DFT results

r²SCAN predicts that an O atom (bonded to 2 In and 1 Ga; 2.62 Å from the defect) at an O vacancy holding one H (charge -1; as H on metal; the missing O was bonded to 1 In and 3 Ga; nearest metals Ga at 2.0 Å, Ga at 2.2 Å, Ga at 2.5 Å, In at 2.5 Å and In at 2.9 Å) in amorphous InGaZnO4 (remark: not checked against measurements; a learned potential made the glass; metals trap two of the electrons, and in HSE06 such forms are almost never as stable as charge +1; without the cell's charged background, about 0.2 eV higher per unit of positive charge; with the core hole its sign may differ) has an initial-state O 1s binding-energy shift (relative to its element's mean in the defect-free film) of -0.29 eV and an initial-state O 1s binding-energy shift (relative to the same atom without the defect) of 0.33 eV.